{"formula": "amorphous phase of InGaZnO4 (3 K/ps quench)", "case": "O atom (bonded to 1 In, 1 Ga and 2 Zn; 3.78 Å from the defect) at an O vacancy holding one H (charge -1; as H on metal; the missing O was bonded to 1 In, 1 Ga and 2 Zn; nearest metals Ga at 1.7 Å, Zn at 1.9 Å, In at 2.4 Å, Zn at 2.5 Å and Ga at 3.5 Å)", "xc": "DFT-r2SCAN", "remark": "such values missed their lab check; a learned potential made the glass; it may ionize in a larger cell; metals trap two of the electrons, and in HSE06 such forms are almost never as stable as charge +1", "quadrupole coupling C_Q of ¹⁷O [MHz]": 2.41, "field-gradient asymmetry η": 0.80}